Calculated properties

tetragonal LaIr2GeSi (I4mm) / PET-OMat-S (machine-learned potential) / stiffness matrix element C44: 88.37 GPa / Poisson's ratio (Voigt–Reuss–Hill average): 0.237 / isotropic aggregate V_P: 4.678 km/s / transverse elastic wave velocity in the polycrystal: 2.745 km/s / θ_D from the mean sound velocity: 343.4 K
rhombohedral Ga7P4Sb3 (R3m) / PET-OMat-S (machine-learned potential) / stiffness matrix element C44: 30.94 GPa / Poisson's ratio (Voigt–Reuss–Hill average): 0.249 / Vickers hardness predicted by an empirical model: 5.162 GPa / isotropic aggregate V_P: 4.661 km/s / transverse elastic wave velocity in the polycrystal: 2.695 km/s / θ_D from the mean sound velocity: 306.1 K
tetragonal FeCo3Ni3 (I4mm) / EAM (force field) / stiffness matrix element C44: 110.3 GPa / Poisson's ratio (Voigt–Reuss–Hill average): 0.325 / isotropic aggregate V_P: 5.430 km/s / transverse elastic wave velocity in the polycrystal: 2.763 km/s / θ_D from the mean sound velocity: 413.2 K
tetragonal Ca3BeN2O (P4/mmm) / MACE-MPA-0 (machine-learned potential) / stiffness matrix element C44: 37.97 GPa / Poisson's ratio (Voigt–Reuss–Hill average): 0.261 / isotropic aggregate V_P: 7.699 km/s / transverse elastic wave velocity in the polycrystal: 4.376 km/s / θ_D from the mean sound velocity: 593.1 K
Zr2GeC MAX phase / PET-OMat-S (machine-learned potential) / stiffness matrix element C44: 97.57 GPa / Poisson's ratio (Voigt–Reuss–Hill average): 0.248 / isotropic aggregate V_P: 6.077 km/s / transverse elastic wave velocity in the polycrystal: 3.519 km/s / θ_D from the mean sound velocity: 455.5 K
rhombohedral W2CoAl3 (R-3m) / SevenNet-l3i5 (machine-learned potential) / stiffness matrix element C44: 91.14 GPa / Poisson's ratio (Voigt–Reuss–Hill average): 0.333 / isotropic aggregate V_P: 6.034 km/s / transverse elastic wave velocity in the polycrystal: 3.020 km/s / θ_D from the mean sound velocity: 420.6 K
tetragonal FePtPdNi (I-4m2) / SevenNet-l3i5 (machine-learned potential) / stiffness matrix element C44: 101.8 GPa / Poisson's ratio (Voigt–Reuss–Hill average): 0.334 / isotropic aggregate V_P: 4.735 km/s / transverse elastic wave velocity in the polycrystal: 2.364 km/s / θ_D from the mean sound velocity: 332.3 K
rhombohedral V4NbCN4 (R3m) / MACE-MPA-0 (machine-learned potential) / stiffness matrix element C44: 103.2 GPa / Poisson's ratio (Voigt–Reuss–Hill average): 0.351 / isotropic aggregate V_P: 7.991 km/s / transverse elastic wave velocity in the polycrystal: 3.830 km/s / θ_D from the mean sound velocity: 613.5 K
ScCr2AlO6 (R3) / r²SCAN / stiffness matrix element C44: 131.6 GPa / max. atomic spin moment m_s: 2.592 Bohr magnetons / orbital magnetic moment of the most magnetic element: -0.022 Bohr magnetons / Poisson's ratio (Voigt–Reuss–Hill average): 0.282 / isotropic aggregate V_P: 9.151 km/s / transverse elastic wave velocity in the polycrystal: 5.044 km/s
Fr2NiH4 (I4/mmm) / PET-MAD-S 1.6 (machine-learned potential) / stiffness matrix element C44: 5.07 GPa / Poisson's ratio (Voigt–Reuss–Hill average): 0.286 / isotropic aggregate V_P: 2.160 km/s / transverse elastic wave velocity in the polycrystal: 1.182 km/s / θ_D from the mean sound velocity: 133.5 K
tetragonal Cu5Al4 (I4/mmm) / EAM (force field) / stiffness matrix element C44: 105.7 GPa / Poisson's ratio (Voigt–Reuss–Hill average): 0.329 / isotropic aggregate V_P: 6.405 km/s / transverse elastic wave velocity in the polycrystal: 3.232 km/s / θ_D from the mean sound velocity: 463.2 K
CoPd7 (Fm-3m) / r²SCAN / stiffness matrix element C44: 90.13 GPa / max. atomic spin moment m_s: 2.384 Bohr magnetons / Poisson's ratio (Voigt–Reuss–Hill average): 0.338 / isotropic aggregate V_P: 4.866 km/s / transverse elastic wave velocity in the polycrystal: 2.407 km/s / θ_D from the mean sound velocity: 328.9 K